First-principles data

low-density amorphous InGaZnO₄ (4.75 g/cm³), Zn atom (bonded to 4 O; 2.43 Å from the defect) at interstitial H (charge -1; as a hydroxyl; nearest metals Zn at 2.4 Å, Zn at 2.4 Å, Zn at 2.5 Å, Zn at 2.5 Å and Ga at 2.6 Å) by r²SCAN (remark: not checked against measurements; a learned potential made the glass; it may ionize in a larger cell; metals trap two of the electrons, and in HSE06 such forms are almost never as stable as charge +1; without the cell's charged background, about 0.2 eV higher per unit of positive charge; with the core hole its sign may differ) => Zn 1s binding energy shift in the initial-state approximation, relative to the Zn mean in the pristine film 0.06 eV, initial-state Zn 1s core-level binding energy shift relative to the same atom in the defect-free structure 0.14 eV
reaction CH₂C(O)CHC(CH₂)O* + O* → CH₂C(O)CHC(CH)O* + OH* on the Ru(101̄1) surface by rev-vdW-DF2 (remark: not checked against measurements) => reaction energy at infinite separation of the adsorbed species 0.72 eV
wurtzite-type GaN with calcium substituted on 12.5% and tin on 12.5% of the cation sites, stress-free, one quasi-random Ga36Ca6Sn6N48 cell, single domain by GGA-PBEsol (remark: not checked against measurements; the gap is narrow, which makes responses unsure) => elastic constant C11 265 GPa, elastic constant C12 116 GPa, elastic constant C13 95 GPa, elastic constant C33 266 GPa, elastic constant C44 70 GPa
ZrSi (space group Cmcm), stoichiometric crystal by RPBE + transition-state theory with r2SCAN vibrations (remark: the same calculation in r2SCAN missed its lab check on diffusion in compounds; a lower path may exist) => activation energy for net-transport (not tracer) diffusion of Si along the b axis at 300 °C 6.35 eV, log₁₀ of the b-axis Si diffusivity for net mass transport (not the tracer diffusivity) in cm²/s at 100 °C -84.7, log₁₀ of the b-axis Si diffusivity for net mass transport (not the tracer diffusivity) in cm²/s at 300 °C -54.8, log₁₀ of the b-axis Si diffusivity for net mass transport (not the tracer diffusivity) in cm²/s at 400 °C -46.5
HfO₂ (space group Pca2₁), Al on the Hf site (AlHf), charge +1, spin 1, about C1 symmetry, nucleus: O with 3 Hf at 2.00 to 2.22 Å, 2.67 Å from the atom with the most spin by DD-PBE0 on HSE06 geometries (remark: a lower, rearranged state exists; the electron may be partly the host's own) => ¹⁷O Fermi contact term -4.92 MHz, anisotropic ¹⁷O hyperfine coupling constant b (A∥ = a + 2b) -4.79 MHz, CQ(¹⁷O) 1.77 MHz, net spin within the atom's Voronoi cell 0.054 electrons
amorphous multicomponent oxide with In, Ga and Zn cations in a mole ratio of 4:1:1, O atom (bonded to 2 In and 1 Ga; 3.84 Å from the defect) at interstitial H (charge -1; as H on metal; nearest metals Zn at 1.6 Å, In at 1.8 Å, In at 3.0 Å, Ga at 3.2 Å and In at 3.2 Å) by r²SCAN (remark: such values missed their lab check; a learned potential made the glass; usually not the lowest form at this charge) => ¹⁷O quadrupole coupling C_Q (eQV_zz/h) 3.48 MHz, quadrupole asymmetry parameter η 0.54
surface dissociation step CH₃NH₂* + * → CH₃NH* + H* on Al/Rh-terminated RhAl(110) by r2SCAN+rVV10//rev-vdW-DF2 (remark: the same calculation in rev-vdW-DF2 missed its lab check) => transition-state energy relative to the adsorbed reactant 1.16 eV, energy of the activated complex relative to the reactant in the gas phase 0.01 eV
a free-standing (100) film of 8 cation layers cut from tetragonal (P42/nmc) Hf0.5Zr0.5O2, indexed on a 3.6 × 3.6 × 5.2 Å cell, Hf and Zr in alternate planes, with 2 H2O taken up on each face per 37 Å² cell by r2SCAN+rVV10 (remark: not checked against measurements; sensitive to the arrangement of H) => absolute vacuum-level difference between the two surfaces 0.00 eV
amorphous multicomponent oxide with In, Ga and Zn cations in a mole ratio of 3:1:2, In atom (with a share of the trapped electrons; neighbours O at 2.19, 2.20 and 2.21 Å; nearest metal Zn at 2.75 Å; 1.45 Å from the defect) at an O vacancy (charge 0; the missing O was bonded to 1 In, 1 Ga and 2 Zn; nearest metals In at 1.4 Å, Zn at 1.8 Å, Zn at 2.6 Å, Ga at 3.0 Å and Ga at 3.6 Å) by r2SCAN ΔSCF (remark: not checked against measurements; a learned potential made the glass) => EB(In 3d) − ⟨EB(In 3d, defect-free film)⟩ -0.22 eV
beta-Ga₂O₃, C–Ga complex (C_O–Gaᵢ), charge +1, at a 3-fold site of O and a 4-fold site of Ga, C1 but nearly Cs symmetry, atom: the defect's C, with 4 Ga as neighbours by r²SCAN => largest principal self-force constant with all other atoms frozen 35.1 eV/Å², on-site force constant along the intermediate principal axis (all other atoms fixed) 23.2 eV/Å², lowest eigenvalue of the single-atom Hessian (all other atoms frozen) 21.8 eV/Å²
CH adlayer on the Si-terminated MoSi₂(112) surface (tetragonal phase), 1.24 nm² cell by r2SCAN+rVV10//rev-vdW-DF2 (remark: not checked against measurements; the surface itself rearranges; at best metastable in rev-vdW-DF2) => ΔEf per adsorbate at 11.3 nm^-2 vs. CH₄(g) and H₂(g), mean 1.54 eV
the reaction Ti(N(CH3)2)3(Cp)* → Ti(CH3NCH2)(N(CH3)2)2(Cp)* + H* on Al-terminated Al3Ti(110) by harmonic transition-state theory on RPBE//rev-vdW-DF2 (remark: the reactant is unbound in this method, so this means little) => lg(k_fwd/s⁻¹) at 200 °C -3.9, lg(k_fwd/s⁻¹) at 300 °C -1.1, lg(k_fwd/s⁻¹) at 400 °C 0.8